Within r2SCAN, the (10-1) facet of Ca2ZnGa in No. 11 is found to have a r2SCAN-calculated energy of nondissociative adsorption of NH3 of -0.77 eV.

Ca4PrTb3Al4Te16 in No. 2 was studied in the study of doping limits (r²SCAN+rVV10, against HSE06's band edges), where its p-type Fermi-level pinning energy above the valence-band maximum equals 0.87 eV, its n-type Fermi-level pinning position below the conduction band edge equals 0.65 eV and its lower of the n-type and p-type doping limits equals 0.65 eV.

Within r2SCAN, Nb12BeAl4BC6 in No. 174 is found to have a lowest zone-center optical phonon frequency of -137 cm⁻¹ and a maximum zone-center phonon frequency without the nonanalytic correction of 659 cm⁻¹.

Within r2SCAN, Ti3Au4C2 in P-3m1 is found to have an incompressibility of 167 GPa.

Within r2SCAN, the (211) facet of La2Pt2O7 in No. 227 is found to have a vacuum work function of 4.86 eV.

Within r2SCAN, Zr6ZnSb2 in P-62m is found to have a crystallographic density Dx of 7.19 g/cm³, a crystal binding energy relative to isolated atoms of 5.14 eV/atom and a density of states at the Fermi level of 0.457 per eV per atom.

Ac3SiN4F in I4/mcm was studied in r2SCAN, where its crystallographic density Dx equals 9.15 g/cm³, its decomposition energy (negative if stable) equals 62 meV atom⁻¹ and its crystal binding energy relative to isolated atoms equals 5.78 eV/atom.

Within LDA, La2Pt5B2 in P4/mmm is found to have a crystallographic density Dx of 14.54 g/cm³, a decomposition energy (negative if stable) of 183 meV atom⁻¹ and a density of states at the Fermi level of 0.35 per eV per atom.